Calculations on Co$_{3}$Si (space group P6$_{3}$/mmc, hexagonal) with OFR2 (remark: doubtful: it includes the strain energy of another functional's geometry) yield a formation energy of -0.23 eV per atom.